Simulation summary

Crystal	Symmetry	Case	Method	Remark	Result	experimental value
fluorite-type Al2Cu	-	-	DFT (LDA)	-	DOS near EF (about ±0.2 eV) 0.277 states/eV per atom; average band velocity magnitude at EF 11.52 10⁵ m/s	-
HfTiSi2(010) slab	P21/m	thickness t = 3.7 Å	DFT-PBE	-	WF 4.16 eV	-
Sr2AlNbO6	P4/mmm	-	DFT-PBEsol	-	average volume per atom 12.0 A^3/atom	-
NiAl5	P2/m	-	WC	-	DOS near EF (about ±0.4 eV) 0.369 states/eV per atom	-
Th2Al(101) slab	I4/mcm	thickness t = 11.2 Å	r2SCAN+SOC	-	DOS near EF (about ±0.2 eV) 1.185 states/eV per atom	-
InAlNSb	R3m	-	DFT-PBE	-	lowest zone-center optical phonon frequency (negative if imaginary) 66.02 cm⁻¹	-
Ti2IrNiGe2	Pmn21	-	DFT-PBE	-	average volume per atom 14.9 A^3/atom	-
Co2AlSi2	P-3m1	-	DFT-PBE	-	formation enthalpy -0.54 eV per atom	-
In4GaAlN6	P3m1	neutral Ga antisite on the In site (site 4 of 4), 36-atom cell, chemical potentials of the pure elements	DFT-r2SCAN	doubtful: it includes the strain energy of another functional's geometry	energy of formation -1.47 eV	-
WMoSSe3	Pmn21	freestanding sheet, 4 layers thick	PBE+D3(BJ)	-	harmonic average of the effective mass of holes over crystal directions 1.037 mₑ	-
HfZrSi2Se2	Imma	-	PET-OMAD-S+D3(BJ) (machine-learned potential)	-	Voigt–Reuss–Hill shear modulus 85.01 GPa; Hill-averaged Young's modulus 208.3 GPa; highest Γ-point phonon frequency of the simulation cell 383.2 cm⁻¹; mixing energy relative to ZrSiSe and HfSiSe in the P4/nmm structure 0.565 meV per atom; polycrystalline Poisson's ratio ν (Hill average) 0.225; longitudinal acoustic velocity (polycrystalline average) 5.536 km/s	-
HfSi	-	thin film exposing the (001) face, approximately 8 Å thick, with Pt on the outermost Hf sites	DFT-PBE	-	WF 4.82 eV	-
SnO2	Pbca	neutral O vacancy (site 2 of 2), 48-atom cell, Sn-rich	SevenNet-0+D3(BJ) (machine-learned potential)	-	energy of formation 1.50 eV	-
WC-type WN(11-20) slab	-	thickness t = 8.6 Å	WC	-	DOS near EF (about ±0.2 eV) 0.516 states/eV per atom	-
ZrMoS4	P-6m2	Br substitutional on S (next to 3 Mo), substituted fraction x = 1/16	PBE+D3(BJ)	doubtful	DOS near EF (about ±0.4 eV) 0.248 states/eV per atom	-
TiRuO4	Cmmm	In substitutional on Ti, substituted fraction x = 1/4	DFT-PBE	doubtful	DOS near EF (about ±0.4 eV) 0.487 states/eV per atom; spin polarization ratio near the Fermi energy -6.61 %; total spin moment ms of the cell 0.336 μB; largest local magnetic moment (spin contribution) 0.823 μB	-
As2Se3	C2/m	sheet, 2 layers	DFT (LDA)	-	calculated E_gap 0.66 eV	bulk As2Se3 (amorphous): optical gap = 1.8 eV (300 K, optical absorption)
Ru2PSb(100) slab	Pmn21	thickness t = 6.3 Å	DFT-PBE	-	average nearest-neighbor distance 2.359 angstrom; film thickness (nucleus to nucleus) 6.017 angstrom; shortest nearest-neighbor distance 2.239 angstrom	-
Al4P2AsSb(010) slab	Cm	thickness t = 8.1 Å	HSE06@PBE	-	calculated minimum direct band gap 1.994 eV	-
In3GaTe2Se2	P3m1	P substitutional on Se (next to 3 Ga), substituted fraction x = 1/8	DFT (LDA)	-	calculated gap between the highest occupied and lowest unoccupied levels 0.000 eV	-
Ag4OS	P-43m	-	DFT-r2SCAN	-	calculated largest Eg near the Fermi energy 1.066 eV; calculated gap between the highest occupied and lowest unoccupied levels 1.066 eV	-
Mg2Y4Ni2CuAg	Amm2	-	DFT-PBEsol	-	average volume per atom 20.8 A^3/atom	-
RuAl2N3	Pmmn	(010) surface, 8.3 Å film	DFT (LDA)	-	DOS near EF (about ±0.2 eV) 0.500 states/eV per atom	-
Y2ScInN4(110) slab	P4mm	thickness t = 4.7 Å	DFT-PBEsol	-	average nearest-neighbor distance 2.218 angstrom; film thickness (nucleus to nucleus) 2.413 angstrom; shortest nearest-neighbor distance 2.081 angstrom	-